Formula	Space group	Theory	Shear modulus [GPa]	Young's modulus [GPa]
Ca<sub>2</sub>Ge<sub>7</sub>O<sub>16</sub>	P-4b2, tetragonal	r²SCAN	35	97